Calculations on a dilute Sn solute in Pt7Cu (Fm-3m) with r2SCAN (remark: it replaces Cu; with a chemical potential of -0.66 eV for the replaced atom) yield a solution enthalpy referenced to the pure solute element of -1.40 eV.
Calculations on Zn as a dilute alloying solute in trigonal V6C5 with r2SCAN (remark: it replaces V; with a chemical potential of -1.21 eV for the replaced atom) yield a solution enthalpy referenced to the pure solute element of 2.45 eV.
Calculations on Cr as a dilute alloying solute in Sc3CoGa5 (P-62m) with r2SCAN (remark: it replaces Co; with a chemical potential of -0.62 eV for the replaced atom) yield a solution enthalpy referenced to the pure solute element of 0.34 eV.
With r2SCAN, we obtain for In as a dilute alloying solute in HoMn4Al8 (I4/mmm) (remark: it replaces Al; with a chemical potential of -0.23 eV for the replaced atom) a solution enthalpy referenced to the pure solute element of 0.46 eV.